Simulation summary

Calculations on a neutral O interstitial in BaIrRhO6 (space group P312) (27-atom cell, from the pure elements) with GGA-PBEsol yield an E_form of 0.73 eV.
Calculations on a neutral Se vacancy (V_Se) (site 4 of 4) in triclinic ZnIn3AsSe4 (space group P1, #1) (pure-element reservoirs, 36-atom supercell) with MACE-MPA-0+D3(BJ) (machine-learned potential) yield an E_form of 2.22 eV.
With rVV10, we obtain for a neutral O vacancy (V_O) in monoclinic MnC6N6H8O2 (space group C2/m, #12) (pure-element reservoirs, 46-atom supercell) an E_form of 1.93 eV.
Calculations on a neutral Ti vacancy (V_Ti) in cubic Ti4PdS8 (space group F-43m, #216) (pure-element reservoirs, 52-atom supercell) with optB86b-vdW (remark: doubtful: it includes the strain energy of another functional's geometry) yield an E_form of 5.18 eV.
Calculations on a neutral In-on-Sc antisite defect (In_Sc) (site 1 of 2) in rhombohedral Y3Sc2In2N7 (space group R3m, #160) (pure-element reservoirs, 42-atom supercell) with GGA-PBEsol yield an E_form of 4.33 eV.
Calculations on a neutral Ag-on-Te antisite (site 2 of 2) in ScAgTe2 (space group P2/m) (32-atom cell, from the pure elements) with HSE (remark: doubtful: it includes the strain energy of another functional's geometry) yield an E_form of 2.80 eV.
Calculations on a neutral H interstitial in WCo3Ni4 (space group I4/mmm) (32-atom cell, from the pure elements) with vdW-DF2 (remark: doubtful: it includes the strain energy of another functional's geometry) yield an E_form of 0.71 eV.
With PBEsol+D3, we obtain for the neutral F interstitial (F_i) in orthorhombic Li4Mg2SiGe (space group Cmm2, #35) (pure-element reservoirs, 32-atom supercell) (remark: doubtful: it includes the strain energy of another functional's geometry) an E_form of -3.68 eV.
With HSE, we obtain for a neutral Te vacancy (V_Te) (site 5 of 6) in rhombohedral Zn7SeTe6 (space group R3m, #160) (pure-element reservoirs, 42-atom supercell) (remark: doubtful: it includes the strain energy of another functional's geometry) an E_form of 3.24 eV.
Calculations on a neutral Cu vacancy (V_Cu) in tetragonal RuCo2Cu (space group P4/mmm, #123) (pure-element reservoirs, 32-atom supercell) with r²SCAN yield an E_form of 1.69 eV.
With r²SCAN+rVV10, we obtain for a neutral Ti vacancy (V_Ti) in tetragonal TiRuAl5 (space group P4/mmm, #123) (pure-element reservoirs, 28-atom supercell) an E_form of 1.78 eV.
With r²SCAN, we obtain for a neutral Ni vacancy (V_Ni) in cubic W3Ni2N (space group P4132, #213) (pure-element reservoirs, 24-atom supercell) an E_form of 2.70 eV.
With r²SCAN, we obtain for a neutral Fe-on-Si antisite defect (Fe_Si) in tetragonal Mn4Fe2GeSi (space group P-4m2, #115) (pure-element reservoirs, 32-atom supercell) (remark: doubtful: the cell may not be fully relaxed) an E_form of 1.14 eV.
Calculations on a neutral Ta vacancy (V_Ta) (next to 3 C and 3 N) in trigonal Ta2CN (space group P-3m1, #164) (pure-element reservoirs, 32-atom supercell) with HSE (remark: doubtful: it includes the strain energy of another functional's geometry) yield an E_form of 3.53 eV.
Calculations on a neutral Te-on-Sb antisite (site 2 of 3) in ScSbSeTe2 (space group P1) (30-atom cell, from the pure elements) with optB88-vdW (remark: doubtful: it includes the strain energy of another functional's geometry) yield an E_form of 0.98 eV.
With r²SCAN+D3(BJ), we obtain for a neutral Cd vacancy (V_Cd) in tetragonal Cd4OF6 (space group P42/nmc, #137) (pure-element reservoirs, 44-atom supercell) an E_form of 6.81 eV.